First-principles data

Crystal	System	Method	Outward dipole moment of the cell with the products adsorbed, relative to the unreacted surface [e Å]
α-cristobalite SiO2(101) with 4.9 F per nm²	etch step (*O)2SiF2 + CF4(g) → (*O)SiF3 + *OCF3 (CF4 breaking the Si-O back bond; once the site has reacted with 1 HF), 1.63 nm² cell	r²SCAN+rVV10	-0.15